Computed values

When arsenopyrite-type RhP2 (space group P21/c) is calculated with HSE06, the calculated minimum direct energy gap is 1.16 eV. When K2P3 (space group Fmmm) is calculated with HSE06, the calculated electronic band gap is 1.28 eV.